* Ba7Ru4O15Cl2 in R-3m: r2SCAN meta-GGA (remark: the magnetic order is undecided) max. atomic moment 1.40 μB, J_s 0.05 T, Fermi-level spin polarization magnitude 100 %, energy of the lowest non-ferromagnetic order relative to the ferromagnetic state -16 meV per magnetic atom